| Formula | Space group | Method | Result |
|---|---|---|---|
| monoclinic HfNb2O7 | #14 | r2SCAN+rVV10 | formation energy -3.2 eV atom⁻¹ |
| NiGe6 | I4/mmm | r2SCAN | calculated VBM–CBM gap 0.0 eV |